DFT results

According to HSE06+D3(BJ), HfS3 (P21/m) has a theoretical band gap of 1.96 eV. Experimentally, it has an optical gap of 2.8 eV (ZrSe3 type, optical absorption).
At the HSE12 level, orthorhombic NbCuNi₆ (Cmmm, no. 65) ((001) plane strained biaxially by -3%) shows a theoretical band gap of 0.00 eV.
According to HSE06, hexagonal NaAgS (P6₃/mmc, no. 194) has a theoretical band gap of 0.97 eV.
At the r²SCAN level, ScPt2Ag (P4/mmm) shows a theoretical band gap of 0.00 eV.
At the rVV10 level, triclinic AsSe₂S₃F (P1, no. 1) shows a theoretical band gap of 0.74 eV.
According to HSE06, CrB-type HfAl has a theoretical band gap of 0.00 eV.
At the optPBE-vdW level, monoclinic AlGa₃GeO₈ (Cm, no. 8) shows a theoretical band gap of 2.81 eV.
At the HSE12s level, TlF (P4/nmm) shows a theoretical band gap of 3.57 eV.